First-principles data

P/Ru(0001) adlayer system with atomic P, periodic surface cell of 1.02 square nanometres
functional: r2SCAN+rVV10//rev-vdW-DF2
average formation energy per adsorbate at a coverage of 1.0 nm⁻², relative to gas-phase PH3 and H2: -2.41 eV
average formation energy per adsorbate at a coverage of 3.9 nm⁻², relative to gas-phase PH3 and H2: -2.30 eV
average formation energy per adsorbate at a coverage of 5.9 nm⁻², relative to gas-phase PH3 and H2: -2.12 eV
average formation energy per adsorbate at a coverage of 7.9 nm⁻², relative to gas-phase PH3 and H2: -2.07 eV
average formation energy per adsorbate at a coverage of 9.8 nm⁻², relative to gas-phase PH3 and H2: -1.91 eV
average formation energy per adsorbate at a coverage of 11.8 nm⁻², relative to gas-phase PH3 and H2: -1.74 eV

adsorption layer of NH2 on the (10-11) facet of hexagonal MoSi2 with silicon termination, periodic surface cell of 1.07 square nanometres
functional: RPBE//rev-vdW-DF2
remark: not checked against measurements; the surface itself rearranges; may be far too high, as forms that rebuild the surface were set aside
average formation energy per adsorbate at a coverage of 16.9 nm⁻², relative to gas-phase NH3 and H2: 0.47 eV